Within r2SCAN meta-GGA, Au4In3Sn3Sb2 in R3m (+0.5% biaxial strain in the (0001) plane) is found to have a lattice constant a of 4.676 Å, a lattice constant c of 47.77 Å, a density of 9.539 g/cm³, a mean distance to the nearest neighbour of 2.868 Å, a shortest distance from In to its first shell of neighbours of 2.816 Å and a longest distance from In to its first shell of neighbours of 3.423 Å.
Within HSE06 hybrid DFT, monoclinic beryllium diphosphide in P2$_1$/c (ε$_{biax}$ = +0.5% in the (010) plane) is found to have a lattice constant a of 8.214 Å, a lattice constant b of 6.839 Å, a lattice constant c of 7.084 Å, a density of 2.425 g/cm³, a mean distance to the nearest neighbour of 2.148 Å and a shortest distance from Be to its first shell of neighbours of 2.129 Å. Measurements on unstrained BeP2 (phase not stated) find a density of 2.49 g/cm³.